| Formula | Space group | System | Functional | Remark | Result |
|---|---|---|---|---|---|
| α-quartz SiO2 | P3221 | Al on Si's site next to Sn on Si's site, charge +1, spin 1, about C1 symmetry, nucleus: O with 2 Si at 1.59 to 1.64 Å, 4.72 Å from the atom with the most spin | DD-PBE0 on HSE06 geometries | HSE06, which gave the structure, may spread the hole too far | Fermi contact hyperfine coupling a_iso of ¹⁷O -7.36 MHz; uniaxial hyperfine constant b of the oxygen-17 nucleus (A∥ = a + 2b) -5.19 MHz; quadrupolar coupling constant χ of oxygen-17 -5.15 MHz; Voronoi atomic spin population ρ 0.052 electrons |
| beta-Ga2O3 | C2/m | pair made of substitutional Ti on the Ga site and substitutional Al on the Ga site, charge 0, spin 1/2, on the Ga site with 6 O at a mean 2.00 Å and the Ga site with 6 O at a mean 2.00 Å, about C1 symmetry, nucleus: O with 2 Ga at 1.82 to 1.93 Å and 1 Ti at 2.01 Å, 2.01 Å from the atom with the most spin | r²SCAN on HSE06 geometries | in a test radical the isotropic part was over 25% off the all-electron value | Fermi contact hyperfine coupling a_iso of ¹⁷O 2.12 MHz; uniaxial hyperfine constant b of the oxygen-17 nucleus (A∥ = a + 2b) -1.93 MHz |
| HfZrO4 | Pc | substitutional Pt on the Hf site, polar orthorhombic phase, Hf and Zr in alternate (001) planes, charge -1, spin 1/2, about C1 symmetry, nucleus: O with 2 Zr at 1.99 to 2.09 Å and 1 Pt at 2.20 Å, 2.2 Å from the atom with the most spin | DD-PBE0 on HSE06 geometries | - | Fermi contact hyperfine coupling a_iso of ¹⁷O -93.7 MHz; uniaxial hyperfine constant b of the oxygen-17 nucleus (A∥ = a + 2b) -32.4 MHz; quadrupolar coupling constant χ of oxygen-17 -4.13 MHz; Voronoi atomic spin population ρ 0.197 electrons |
| monoclinic ZrO2 | P21/c | pair made of substitutional N on the O site and substitutional N on the O site, charge +3, spin 1/2, on the O site with 3 Zr at a mean 2.09 Å and the O site with 3 Zr at a mean 2.09 Å, about C1 symmetry, nucleus: O with 4 Zr at 2.15 to 2.26 Å, 2.63 Å from the atom with the most spin | PBEsol on HSE06 geometries | - | Fermi contact hyperfine coupling a_iso of ¹⁷O -2.46 MHz; uniaxial hyperfine constant b of the oxygen-17 nucleus (A∥ = a + 2b) -1.31 MHz; quadrupolar coupling constant χ of oxygen-17 -0.87 MHz; Voronoi atomic spin population ρ 0.011 electrons |
| hexagonal La2O3 | P-3m1 | pair made of an O interstitial and an O interstitial, charge -1, spin 1/2, about C1 symmetry, nucleus: O with 1 O at 1.44 Å and 4 La at 2.47 to 3.11 Å, part of the defect, 5.64 Å from the atom with the most spin | PBEsol on HSE06 geometries | this charge is never the stable one | Fermi contact hyperfine coupling a_iso of ¹⁷O 0.01 MHz; uniaxial hyperfine constant b of the oxygen-17 nucleus (A∥ = a + 2b) -0.53 MHz; quadrupolar coupling constant χ of oxygen-17 -16.9 MHz; Voronoi atomic spin population ρ 0.002 electrons |
| rutile SnO2 | P42/mnm | substitutional Mo on the Sn site, charge +1, spin 1/2, about D2h symmetry, nucleus: O with 1 Mo at 1.95 Å and 2 Sn at 2.15 Å, 1.95 Å from the atom with the most spin, mean of 2 alike | DD-PBE0 on HSE06 geometries | - | Fermi contact hyperfine coupling a_iso of ¹⁷O 2.63 MHz; uniaxial hyperfine constant b of the oxygen-17 nucleus (A∥ = a + 2b) 1.48 MHz; quadrupolar coupling constant χ of oxygen-17 3.79 MHz; Voronoi atomic spin population ρ -0.010 electrons |
| InGaZnO4 | P2/m | Hf on In's site next to Li on Zn's site, Ga and Zn ordered in rows, charge +1, spin 1/2, on the In site with 6 O at a mean 2.19 Å, about C1 symmetry, nucleus: O with 2 Ga at 1.97 Å and 1 Li at 2.14 Å, with the most spin | DD-PBE0 on HSE06 geometries | - | Fermi contact hyperfine coupling a_iso of ¹⁷O -51.7 MHz; uniaxial hyperfine constant b of the oxygen-17 nucleus (A∥ = a + 2b) -124 MHz; quadrupolar coupling constant χ of oxygen-17 -12.5 MHz; Voronoi atomic spin population ρ 0.809 electrons |
| sapphire (Al2O3) | - | pair made of substitutional N on the O site and substitutional Ge on the Al site, charge +1, spin 1/2, about C1 symmetry, nucleus: O with 4 Al at 1.86 to 2.05 Å, 2.7 Å from the atom with the most spin, mean of 2 alike | DD-PBE0 on HSE06 geometries | - | Fermi contact hyperfine coupling a_iso of ¹⁷O -13.8 MHz; uniaxial hyperfine constant b of the oxygen-17 nucleus (A∥ = a + 2b) -7.06 MHz; quadrupolar coupling constant χ of oxygen-17 2.39 MHz; Voronoi atomic spin population ρ 0.039 electrons |
| anatase (TiO2) | - | pair made of substitutional Y on the Ti site and substitutional Al on the Ti site, charge -1, spin 1/2, about Cs symmetry, nucleus: O with 3 Ti at 1.92 to 2.00 Å, 2.69 Å from the atom with the most spin, mean of 2 alike | DD-PBE0 on HSE06 geometries | this charge is never the stable one | Fermi contact hyperfine coupling a_iso of ¹⁷O -8.43 MHz; uniaxial hyperfine constant b of the oxygen-17 nucleus (A∥ = a + 2b) -6.63 MHz; Voronoi atomic spin population ρ 0.038 electrons |
| cubic Y2O3 | Ia-3 | pair made of an O-site vacancy and substitutional Hf on the Y site, charge 0, spin 1/2, on the Y site with 6 O at a mean 2.28 Å, about C1 symmetry, nucleus: O with 4 Y at 2.23 to 2.29 Å, 4.51 Å from the atom with the most spin | DD-PBE0 on HSE06 geometries | - | Fermi contact hyperfine coupling a_iso of ¹⁷O -8.65 MHz; uniaxial hyperfine constant b of the oxygen-17 nucleus (A∥ = a + 2b) -1.63 MHz; quadrupolar coupling constant χ of oxygen-17 0.56 MHz; Voronoi atomic spin population ρ 0.037 electrons |
| rocksalt MgO | - | pair made of substitutional Li on the Mg site and substitutional Ga on the Mg site, charge +1, spin 1/2, about Cs symmetry, nucleus: O with 1 Ga at 1.99 Å, 4 Mg at 2.08 to 2.18 Å and 1 Li at 2.18 Å, 3.0 Å from the atom with the most spin, mean of 2 alike | r²SCAN on HSE06 geometries | HSE06, which gave the structure, may spread the hole too far; in a test radical the isotropic part was over 25% off the all-electron value | Fermi contact hyperfine coupling a_iso of ¹⁷O -1.91 MHz; uniaxial hyperfine constant b of the oxygen-17 nucleus (A∥ = a + 2b) -3.61 MHz |
| wurtzite ZnO | P63mc | substitutional Rh on the Zn site, charge 0, spin 3/2, about C3v symmetry, nucleus: O with 4 Zn at 1.96 to 1.98 Å, 4.99 Å from the atom with the most spin, mean of 3 alike | DFT-HSE06 | - | Fermi contact hyperfine coupling a_iso of ¹⁷O -0.83 MHz; uniaxial hyperfine constant b of the oxygen-17 nucleus (A∥ = a + 2b) -0.20 MHz; quadrupolar coupling constant χ of oxygen-17 0.25 MHz; nuclear quadrupole coupling asymmetry η 0.01; Voronoi atomic spin population ρ 0.002 electrons; integrated p spin density inside the atomic PAW sphere 0.002 electrons |
| ferroelectric orthorhombic HfO2 | - | pair made of substitutional Sr on the Hf site and substitutional N on the O site, charge 0, spin 1/2, on the O site with 3 Hf at a mean 2.10 Å, about C1 symmetry, nucleus: O with 3 Hf at 2.06 to 2.15 Å, 2.65 Å from the atom with the most spin | DFT-HSE06 | the electron may be partly the host's own | Fermi contact hyperfine coupling a_iso of ¹⁷O -12.3 MHz; uniaxial hyperfine constant b of the oxygen-17 nucleus (A∥ = a + 2b) -5.47 MHz; quadrupolar coupling constant χ of oxygen-17 2.46 MHz; nuclear quadrupole coupling asymmetry η 0.25; Voronoi atomic spin population ρ 0.031 electrons; s contribution to the site's PAW-sphere spin magnetisation 0.002 electrons |
| antiferrodistortive SrTiO3 | - | substitutional Mn on the Ti site, charge -1, spin 2, about C1 symmetry, nucleus: O with 1 Ti at 1.83 Å, 1 Mn at 2.09 Å and 4 Sr at 2.65 to 2.82 Å, 2.09 Å from the atom with the most spin, mean of 2 alike | r²SCAN on HSE06 geometries | some of the distortion may be the host's own; in a test radical the isotropic part was over 25% off the all-electron value | Fermi contact hyperfine coupling a_iso of ¹⁷O -17.9 MHz; uniaxial hyperfine constant b of the oxygen-17 nucleus (A∥ = a + 2b) -1.85 MHz |
| ZrSiO4 | I41/amd | vacancy of O next to interstitial H, charge -2, spin 1/2, about C1 symmetry, nucleus: O with 1 Si at 1.72 Å and 2 Zr at 2.11 to 2.23 Å, 3.81 Å from the atom with the most spin | r²SCAN on HSE06 geometries | in a test radical the isotropic part was over 25% off the all-electron value | Fermi contact hyperfine coupling a_iso of ¹⁷O -19.3 MHz; uniaxial hyperfine constant b of the oxygen-17 nucleus (A∥ = a + 2b) -1.99 MHz |
| Si2N2O | Cmc21 | B on Si's site next to N on O's site, charge -1, spin 1/2, about C1 symmetry, nucleus: O with 2 Si at 1.61 to 1.63 Å, 5.01 Å from the atom with the most spin | DD-PBE0 on HSE06 geometries | - | Fermi contact hyperfine coupling a_iso of ¹⁷O -2.74 MHz; uniaxial hyperfine constant b of the oxygen-17 nucleus (A∥ = a + 2b) -0.37 MHz; quadrupolar coupling constant χ of oxygen-17 -5.39 MHz; Voronoi atomic spin population ρ 0.002 electrons |